DFT results

Within ωB97M(2)//PBE0-D3(BJ), the gas-phase reaction CF3 → CF2 + F is found to have a bond dissociation enthalpy at 298 K of 347.2 kJ/mol.
Within ωB97M(2)//PBE0-D3(BJ), the gas-phase reaction Al(acac)3 → Al(acac)2 + acac (acac: acetylacetonato) (remark: not checked against measurements; the program warned about an electronic state) is found to have a bond dissociation enthalpy at 298 K of 466.7 kJ/mol.
the gas-phase reaction RuCp(allyl)(CO) → RuCp(allyl) + CO was studied in ωB97M-V//PBE0-D3(BJ) (remark: this method missed its lab check), where its bond dissociation enthalpy at 298 K equals 189.3 kJ/mol, its Gibbs energy of reaction at 298 K and 1 bar equals 141 kJ/mol, its Gibbs energy of reaction at 500 K and 1 bar equals 108 kJ/mol and its Gibbs energy of reaction at 700 K and 1 bar equals 75 kJ/mol.
the gas-phase reaction Ta(NEt)(OiPr)3 → Ta(NEt)(OiPr)2 + OiPr was studied in PBE0-D3(BJ) (remark: not checked against measurements), where its bond dissociation enthalpy at 298 K equals 470.1 kJ/mol and its reaction entropy at 298 K and 1 bar equals 217 J/(mol K).
the gas-phase reaction AlMeCl2 → AlCl2 + Me was studied in r²SCAN-D4//PBE0-D3(BJ) (remark: not checked against measurements), where its bond dissociation enthalpy at 298 K equals 323.3 kJ/mol.
Within ωB97M(2)//PBE0-D3(BJ), the gas-phase reaction AuCl(PEt3) → AuCl + PEt3 (remark: this method missed its lab check) is found to have a bond dissociation enthalpy at 298 K of 309.8 kJ/mol.
Within ωB97M(2)//PBE0-D3(BJ), the gas-phase reaction PtCl2(cod) → PtCl2 + cod (cod: 1,5-cyclooctadiene) (remark: not checked against measurements; spin-orbit coupling is treated only roughly) is found to have a bond dissociation enthalpy at 298 K of 343.4 kJ/mol.
the gas-phase reaction Ir(CO)3(NO) → Ir(CO)2(NO) + CO was studied in ωB97M(2)//PBE0-D3(BJ) (remark: not checked against measurements), where its bond dissociation enthalpy at 298 K equals 132.9 kJ/mol.
the gas-phase reaction CoBr2 → CoBr + Br was studied in ωB97M(2)//PBE0-D3(BJ), where its bond dissociation enthalpy at 298 K equals 344.9 kJ/mol.
Within ωB97M-V//PBE0-D3(BJ), the gas-phase reaction RuBr3 → RuBr2 + Br (remark: not checked against measurements; spin-orbit coupling is treated only roughly) is found to have a bond dissociation enthalpy at 298 K of 175.1 kJ/mol, a Gibbs energy of reaction at 298 K and 1 bar of 144 kJ/mol, a Gibbs energy of reaction at 500 K and 1 bar of 121 kJ/mol and a Gibbs energy of reaction at 700 K and 1 bar of 99 kJ/mol.
Within ωB97M-V//PBE0-D3(BJ), the gas-phase reaction GeF4(PMe3) → GeF4 + PMe3 (remark: not checked against measurements) is found to have a bond dissociation enthalpy at 298 K of 76.0 kJ/mol, a Gibbs energy of reaction at 298 K and 1 bar of 31 kJ/mol, a Gibbs energy of reaction at 500 K and 1 bar of -1 kJ/mol and a Gibbs energy of reaction at 700 K and 1 bar of -34 kJ/mol.
the gas-phase reaction BCl2(OEt) → BCl(OEt) + Cl was studied in ωB97M(2)//PBE0-D3(BJ) (remark: not checked against measurements), where its bond dissociation enthalpy at 298 K equals 503.9 kJ/mol.